First-principles data

## cadmium monosulfide in P6_3mc, interstitial helium atom at an I₂-type stacking fault on (0001), in the q = 0 charge state
PBEsol on r2SCAN geometries results
remark: not checked against measurements
segregation energy at the lowest-energy site in the fault (negative = bound): 0.141 eV
segregation energy at the lowest-energy site near the fault (negative = bound): -0.001 eV

## HCOOH* dissociation to CHOH* + O* at the (111) surface of copper
rev-vdW-DF2 results
remark: this method missed its lab check
activation barrier relative to the adsorbed reactant: 1.87 eV
ETS − E(gas-phase reactant): 1.45 eV

## bcc elemental tantalum, (W_{Ta} + V_{Ta}) complex, in the lowest-energy configuration along its migration path
r²SCAN results
remark: the same calculation in PBEsol missed its lab check
V_rel: -10.5 Å^3

## monoclinic zirconium(IV) oxide in P2_1/c, O_{i}, charge -1, spin 1/2, about C1 symmetry, nucleus: O with 3 Zr at 2.06 to 2.12 Å, 4.46 Å from the atom with the most spin
PBEsol on HSE06 geometries results
remark: this charge is never the stable one
isotropic part of the ¹⁷O hyperfine tensor: -4.97 MHz
axial component of the ¹⁷O hyperfine tensor, (A∥ − A_iso)/2: -4.32 MHz
¹⁷O quadrupole coupling constant: -0.57 MHz
integrated spin magnetization in the atom's Voronoi volume: 0.027 electrons

## gas-phase dissociation TiCl3(NEt2) → TiCl3 + NEt2
ωB97M-V//ωB97X-D3(BJ) results
remark: not checked against measurements
BDE at 0 K: 2.91 eV

## amorphous Al2O3 with 7.2 OH/nm², MoCl5 adsorbed on a full inhibitor layer of butyltrihydroxysilane (bound by Si(nBu)(OH)3 + OH* → SiC4H11O3* + H2O; 3.6 per nm²), less one molecule per cell,, slab cell with a surface area of 1.11 nm²
transition-state theory on r2SCAN+rVV10 results
remark: not checked against measurements; one patch of a glass that a learned potential made; the reference layer relaxed to a lower form; the slab has a lower form; with estimated vibrations
Arrhenius activation energy for molecular desorption (400 °C): 1.24 eV
log10 of the frequency factor for molecular desorption in s⁻¹ at 400 °C: 17.1
lg(k_des/s⁻¹), molecular desorption, T = 250 °C: 5.1
lg(k_des/s⁻¹), molecular desorption, T = 400 °C: 7.8
lg(k_des/s⁻¹), molecular desorption, T = 550 °C: 9.5

## interstitial Cl in amorphous In-Ga-Zn oxide (In:Ga:Zn = 1:1:4), at a site where it rests at charge -1 as a chloride ion, with Cl bonded to Zn at 2.42 Å, In at 2.60 Å, Zn at 2.71 Å, Fermi level at the conduction band minimum, against ½Cl2
r²SCAN results
remark: a learned potential made the glass; not checked against measurements; one site in one model
defect formation energy, q = -1: -1.46 eV

## aqueous equilibrium [VOF(OH)2] + HF + H2O ⇌ [VOF2(OH)(H2O)2]
LC-ωPBE-D3(BJ)/SMD//B3LYP-D4 with no outer waters results
remark: not checked against measurements, and ωB97M-V/SMD's mean absolute error on binding constants is 8.1 log units
decimal logarithm of the equilibrium constant K at 25 °C: 0.8

## splitting of the silicon–chlorine bond of SiH2(SiH3)–Cl (a cluster mimicking silicon etched with a halogen) by OH⁻ in water, explicit solvation by 3 extra waters, 1 molar etchant, direct channel, not via an adduct
LC-ωPBE-D3(BJ)/SMD//B3LYP-D4 results
remark: this method missed its lab check; rough, as its top isn't a saddle
largest free energy barrier at 25 °C measured from the reactants or any preceding minimum: 30.4 kJ/mol
lg(k/s⁻¹) per bond from Eyring theory at 25 °C and c(etchant) = 1 mol/L: 7.5

## interstitial Al in densified vitreous SiO2, charge state 0, averaged over the lowest-energy site in each cell
PBEsol on r2SCAN geometries results
remark: not checked against measurements; the glass is a bond-switching model
solution energy relative to bulk Al: 1.92 eV
solution energy with a gas-phase Al atom as reference: -1.88 eV

## Br2 on unpassivated NiAl(110), coverage 1.08 per nm², reacted: split into 2 × Br (on Al and Ni), 1 Br-Br bond opened
r2SCAN+rVV10 results
Bader net charge of the original adsorbate: -1.23 e
ΔΦ_ads: -0.24 eV

## amorphous mixed oxide of indium, gallium and zinc in the atomic proportions 2:1:2, Zn atom (bonded to 3 O; to 4 O without the defect; 3.84 Å from the defect) at interstitial H (charge -1; as a hydroxyl; nearest metals Zn at 2.5 Å, In at 2.7 Å, Ga at 2.7 Å, Ga at 2.9 Å and Ga at 3.0 Å)
r²SCAN results
remark: such values missed their lab check; a learned potential made the glass; it may ionize in a larger cell; metals trap two of the electrons, and in HSE06 such forms are almost never as stable as charge +1; includes a lasting rearrangement of the glass; the sign means little, as η is near 1
nuclear quadrupole coupling constant C_Q of ⁶⁷Zn: 16.7 MHz
electric field gradient asymmetry parameter: 0.96

## clean molybdenum (110) surface, MoCl5 adsorbed on a full inhibitor layer of trimethylamine (bound by NMe3 → C3H8N* + ½ H2; 3.3 per nm²), slab cell with a surface area of 1.54 nm²
r2SCAN+rVV10 results
remark: not checked against measurements; the inhibitors move aside, over an unknown barrier
molecular adsorption energy, E(surface + molecule) − E(surface) − E(molecule): -4.48 eV

## C dangling bond (three Si back bonds) near the interface of SiO2 with the polar faces of 4H-SiC, 0.8 Å into the 4H-SiC from interface 2, the C face, (000-1), of 4H-SiC against SiO2, total charge 0, reaction: C-F + H2O → C-OH + HF
RPBE results
remark: one path at one site in one model; an end point may not be fully relaxed; the reactants have a lower arrangement; not checked against measurements
barrier for the forward reaction: 4.10 eV
total-energy change from initial to final state: -0.06 eV

## amorphous mixed oxide of indium, gallium and zinc in the atomic proportions 3:1:1, O atom (bonded to 4 In; 3.17 Å from the defect) at an O vacancy (charge 0; the missing O was bonded to 2 In, 1 Ga and 1 Zn; nearest metals In at 1.4 Å, Ga at 1.7 Å, Zn at 2.5 Å, In at 2.5 Å and In at 3.7 Å)
HSE06 on r2SCAN geometries results
remark: such values missed their lab check; a learned potential made the glass
¹⁷O quadrupolar coupling constant C_Q: 5.58 MHz

## reaction Co(tmeda)* → Co(CH3N(CH3)CH2CHN(CH3)CH3)* + H* on Si-terminated CoSi2(111), tmeda: tetramethylethylenediamine
rev-vdW-DF2 results
remark: this method missed its lab check; the barrier may be too low, as DFT didn't follow the whole path
activation barrier relative to the adsorbed reactant: 0.88 eV

## amorphous TiO2 with 4.1 OH/nm², reaction MoCl5 → MoCl4* + Cl* at a full inhibitor layer of butylphosphonic acid (bound by BuPO3H2 + OH* → PC4H10O3* + H2O; 3.4 per nm²), surface cell area 1.46 nm², p = 10 Pa
transition-state theory on HSE06-D3(BJ)//r2SCAN+rVV10 results
remark: not checked against measurements; a higher saddle may lie on the way; a product has no bond to the surface, and might desorb; a surface atom is drawn up, over an unknown barrier; an unconfirmed saddle; one patch of a glass that a learned potential made; the product can fall back, so it assumes a further step that takes 1 s; with estimated vibrations
lg(r_net / s⁻¹) per site, competing pathways excluded, T = 250 °C: -7.1
lg(r_net / s⁻¹) per site, competing pathways excluded, T = 400 °C: -6.0
lg(r_net / s⁻¹) per site, competing pathways excluded, T = 550 °C: -7.0

## reaction Ni(dmap)2* → Ni(CH3N(CH2)CH2CH(CH3)O)(dmap)* + H* on Ni(111), dmap: 1-dimethylamino-2-propoxide
harmonic transition-state theory on RPBE//rev-vdW-DF2 results
300 °C reverse rate constant per site at unit coverages, log10(k/s⁻¹): 4.8
log10 of the reaction probability per incident gas molecule at 300 °C: -16.2

## rearranged form of bare β-Ga2O3(010), after adsorbing 7.3 H per nm², removal of one surface atom as H2O(g), 1.37 nm² cell
r2SCAN+rVV10 results
remark: not checked against measurements; a rebuilt layer, which a real surface needn't reach; an upper bound
minimum removal energy over the sites sampled, any ligands coming from the surface: 2.20 eV

## Ag at the Σ5 (001) twist boundary in face-centred cubic Rh, one solute per 0.72 nm² of boundary area
GGA-PBEsol results
remark: only its sign in r2SCAN was checked against measurements
solute-induced change in the work of separation per solute atom in the Rice-Wang model, lowest-energy site on either fracture surface (negative = embrittling): -0.64 eV

## reaction Ti(CH3CH(CH3)O)3(NH3)* → Ti(CH3CH(CH3)OH)(CH3CH(CH3)O)2(NH2)* on N/Ti-terminated TiN(100)
harmonic transition-state theory on r2SCAN+rVV10//rev-vdW-DF2 results
remark: the same calculation in rev-vdW-DF2 missed its lab check on barriers
log10 of the forward rate constant in s⁻¹ at 200 °C: 4.4
log10 of the forward rate constant in s⁻¹ at 300 °C: 5.8
log10 of the forward rate constant in s⁻¹ at 400 °C: 6.9
log₁₀ of the backward rate constant kb (s⁻¹) at 300 °C: 10.4

## gaseous IrCp(PMe3), name: (cyclopentadienyl)(trimethylphosphine)iridium
PBE0-D3(BJ)//ωB97X-D3(BJ) results
remark: not checked against measurements
vertical ionization energy: 5.96 eV
adiabatic IE: 5.72 eV
VEA: 0.33 eV
AEA: 0.65 eV
first VDE of the corresponding monoanion: 0.86 eV

## isolated slab with 4 metal-atom layers built from bulk P42/nmc HfO2 in the (110) orientation, orientation given for a 3.6 × 3.6 × 5.2 Å bulk cell, each surface carrying 2 adsorbed H2O per 26 Å²
r2SCAN+rVV10 results
remark: not checked against measurements; the bare film was held to its symmetry; sensitive to the arrangement of H
IP − IP_bare (each from the bulk valence band edge and averaged over both faces): -2.52 eV

## the reaction cyclo[CH2CH2CH2CH2CH2CH2]* → cyclo[CH2CH2CH2CH2CH2CH]* + H* on Ir(211)
RPBE//rev-vdW-DF2 results
remark: the reactant is unbound in this method, so this means little
activation barrier relative to the adsorbed reactant: 0.48 eV